Computed values

monoclinic HfO2 [P21/c], Ca on Hf's site next to Si on Hf's site, charge -1, spin 1/2, about C1 symmetry, nucleus: O with 1 O at 2.10 Å and 3 Hf at 2.10 to 2.15 Å, 2.1 Å from the atom with the most spin | PBEsol on HSE06 geometries (remark: this charge is never the stable one) | isotropic ¹⁷O hyperfine coupling a -55.4 MHz | axial ¹⁷O hyperfine coupling b (A∥ = a + 2b) -70.0 MHz | quadrupole coupling eQVzz/h of ¹⁷O -5.65 MHz | net spin on the atom (in its Voronoi cell) 0.438 electrons